DFT results

| Crystal | Symmetry | System | Method | Volume [Å³/atom] |
|---|---|---|---|---|
| tetragonal LaZr2Ir2 | I4/mmm | under an applied pressure of 2 GPa | HSE06 | 22.3 |
| tetragonal Au4Si | I-42m | - | PET-OMat-S (machine-learned potential) | 18.5 |